Computed values

an O vacancy with added N near the interface of amorphous Al2O3 on amorphous SiO2, 0.6 Å into the amorphous Al2O3 from interface 1 by hybrid DFT (HSE06) (remark: one site in one model; an unsure charge correction; this method missed its lab check) -> thermodynamic transition level ε(+2/+1) relative to the valence band maximum of amorphous Al2O3 1.33 eV, thermodynamic transition level ε(+1/0) relative to the valence band maximum of amorphous Al2O3 1.80 eV